DFT results

Calculations on LiRu$_{3}$O$_{8}$ [P2$_{1}$/c, #14] with r2SCAN shifted to the HSE06 gap yield a calculated E$_{onset}$ − E$_{g}$ of 0.14 eV, an optical absorption edge at 10 μm⁻¹ (direct transitions only) of 1.74 eV, an absorption coefficient at 589 nm from direct transitions of 36 per μm and a photovoltaic efficiency limit of a 0.5 μm film from direct optical transitions of 27.6 %. With r2SCAN, we obtain for Ca$_{2}$NiRh$_{3}$ [R-3m, #166] a bulk modulus K of 129 GPa. With r2SCAN, we obtain for La$_{2}$Pd$_{2}$In [P4/mbm, #127] a reflectivity at 450 nm of 45 %, a reflectivity at 550 nm of 47 %, a reflectivity at 633 nm of 50 % and a reflectivity at 650 nm of 51 %. Calculations on SrRh2Ga3 [P6/mmm] with r2SCAN yield an ε$_{2}$ at 3 eV excluding the intraband (Drude) term of 7.7 and an ε$_{2}$ at 5 eV excluding the intraband (Drude) term of 7.0. With r2SCAN, we obtain for Sc$_{4}$Cu$_{3}$Ag [P4/mmm, #123] an elastic stiffness constant C$_{11}$ of 136 GPa, an elastic stiffness constant C$_{12}$ of 71.7 GPa, an elastic stiffness constant C$_{13}$ of 72.9 GPa, an elastic stiffness constant C$_{33}$ of 136 GPa, an elastic stiffness constant C$_{44}$ of 51.4 GPa and an elastic stiffness constant C$_{66}$ of 47.3 GPa. Calculations on Al$_{2}$C [P-3m1, #164] with r2SCAN yield an average Bader volume per Al atom of 9.2 Å^3 and an average Bader volume per C atom of 18.4 Å^3. With r2SCAN, we obtain for NaCaLaF$_{6}$ [P3, #143] a ratio of bulk modulus to shear modulus of 1.98, a compressional wave velocity of 5.47 km s⁻¹, a transverse sound velocity of 3.01 km s⁻¹, an average elastic wave velocity v$_{m}$ of 3.35 km s⁻¹, a Debye temp. of 422 K and a theoretical minimum κ$_{L}$ of 1.1 W/(m·K). With r2SCAN+rVV10, we obtain for BiScSe [P4/nmm] a Se 4p orbital occupancy per atom of 4.7 and a Se 4p-band center vs. E$_{F}$ (occupied states) of -4.62 eV.